{"formula": "AsAuP", "sg": "#198", "xc": "PET-OMAD-S (machine-learned potential)", "G_Hill [GPa]": 36.91, "Young's modulus E in the Hill approximation [GPa]": 99.72, "C11 [GPa]": 170.3, "C12 [GPa]": 82.01, "C44 [GPa]": 32.75, "ν (Hill average)": 0.351}
{"formula": "AgGaCl3Br", "sg": "P1", "xc": "PBEsol", "G_Hill [GPa]": 3.07, "Young's modulus E in the Hill approximation [GPa]": 7.91, "ν (Hill average)": 0.287, "isotropic aggregate V_P [km s⁻¹]": 1.730, "polycrystalline transverse sound velocity [km s⁻¹]": 0.945}
{"formula": "CuGa2PSe2", "sg": "I-4m2", "xc": "PET-OMAD-S (machine-learned potential)", "G_Hill [GPa]": 33.39, "Young's modulus E in the Hill approximation [GPa]": 86.74, "C11 [GPa]": 122.5, "C12 [GPa]": 35.32, "C13 [GPa]": 57.78, "C33 [GPa]": 99.95}
{"formula": "CoNi5", "sg": "#12", "xc": "PET-OMat-S (machine-learned potential)", "G_Hill [GPa]": 98.05, "Young's modulus E in the Hill approximation [GPa]": 252.3, "ν (Hill average)": 0.286, "isotropic aggregate V_P [km s⁻¹]": 6.015, "polycrystalline transverse sound velocity [km s⁻¹]": 3.291, "Debye temperature (elastic) [K]": 494.7}
{"formula": "IrRe3", "sg": "Pm-3m", "xc": "PBEsol", "G_Hill [GPa]": 226.3, "Young's modulus E in the Hill approximation [GPa]": 570.8, "C11 [GPa]": 598.9, "C12 [GPa]": 298.0, "C44 [GPa]": 297.6, "ν (Hill average)": 0.261}
{"formula": "Au5Cd4", "sg": "#139", "xc": "PET-MAD-S 1.6 (machine-learned potential)", "G_Hill [GPa]": 11.31, "Young's modulus E in the Hill approximation [GPa]": 32.61, "C11 [GPa]": 107.3, "C12 [GPa]": 86.86, "C13 [GPa]": 84.16, "C33 [GPa]": 112.3}
{"formula": "VAu5As", "sg": "P4/mmm", "xc": "PET-OMat-S (machine-learned potential)", "remark": "not the ground state", "G_Hill [GPa]": 21.67, "Young's modulus E in the Hill approximation [GPa]": 60.96, "C11 [GPa]": 134.5, "C12 [GPa]": 95.05, "C13 [GPa]": 96.96, "C33 [GPa]": 132.7}
{"formula": "Co4MoNb5", "sg": "#123", "xc": "MACE-MPA-0 (machine-learned potential)", "G_Hill [GPa]": 38.79, "Young's modulus E in the Hill approximation [GPa]": 109.3, "C11 [GPa]": 272.9, "C12 [GPa]": 237.3, "C13 [GPa]": 148.2, "C33 [GPa]": 236.4}
{"formula": "Co3Fe3Ni", "sg": "#42", "xc": "MACE-MPA-0 (machine-learned potential)", "G_Hill [GPa]": 53.24, "Young's modulus E in the Hill approximation [GPa]": 146.6, "ν (Hill average)": 0.377, "isotropic aggregate V_P [km s⁻¹]": 5.686, "polycrystalline transverse sound velocity [km s⁻¹]": 2.529, "Debye temperature (elastic) [K]": 376.6}
{"formula": "B4Mo3", "sg": "#71", "xc": "MACE-MPA-0 (machine-learned potential)", "G_Hill [GPa]": 205.8, "Young's modulus E in the Hill approximation [GPa]": 516.8, "ν (Hill average)": 0.255, "isotropic aggregate V_P [km s⁻¹]": 8.798, "polycrystalline transverse sound velocity [km s⁻¹]": 5.043, "Debye temperature (elastic) [K]": 781.9}
{"formula": "CdPbSeTe", "sg": "#10", "xc": "PET-OMat-S (machine-learned potential)", "G_Hill [GPa]": 17.35, "Young's modulus E in the Hill approximation [GPa]": 46.18, "ν (Hill average)": 0.331, "isotropic aggregate V_P [km s⁻¹]": 3.043, "polycrystalline transverse sound velocity [km s⁻¹]": 1.530, "Debye temperature (elastic) [K]": 165.4}
{"formula": "AlIr6Mg5", "sg": "#71", "xc": "PET-OMat-S (machine-learned potential)", "G_Hill [GPa]": 80.95, "Young's modulus E in the Hill approximation [GPa]": 206.2, "ν (Hill average)": 0.273, "isotropic aggregate V_P [km s⁻¹]": 4.629, "polycrystalline transverse sound velocity [km s⁻¹]": 2.585, "Debye temperature (elastic) [K]": 348.4}